Crystal	Method	Remark	Segregation energy referenced to the solute's lowest-energy site in bulk Au (negative values favor segregation) [eV]
C diffusion along the Σ9 (221)[1-10] symmetric tilt grain boundary in fcc Au	r²SCAN	this method missed its lab check	-0.58